DFT results

PBE+D3(BJ) predicts that Ge4S5Se3 (P3m1) has a density of states N(E) averaged over approximately EF ± 0.4 eV of 0.184 states/eV per atom.
hybrid DFT (HSE06) predicts that w-InN has a calculated band gap of 0.75 eV. As measured, it has a band gap of 0.7 eV (wurtzite, 298 K, approximate).
MACE-MPA-0 (machine-learned potential) gives GaTa (P4/mmm) a volume of 16.7 Å³/atom.
DFT (PBE) gives La₂NiO₁₀Ti₃ (I4̄m2) (+3% isotropic strain within the (110) plane) a density of states N(E) averaged over approximately EF ± 0.4 eV of 0.177 states/eV per atom.
rev-vdW-DF2 gives CGePbTe (R3m) (fixed PbGeCSe cell) a mean NN distance of 2.258 angstrom and a first-shell ⟨d⟩ at the Te site of 2.705 angstrom.
DFT (r2SCAN) predicts that Ge₅Si₇ (P3m1) has a calculated band gap of 0.43 eV.
DFT (PBEsol) predicts that Ca2LaNbO6 (Fm-3m) has an electron effective mass m* of 0.57 m0.
DFT (PBEsol) gives tetragonal O₂Zr (uniaxial strain ε = +2.4% along [110]) an electron effective mass m* of 0.74 m0.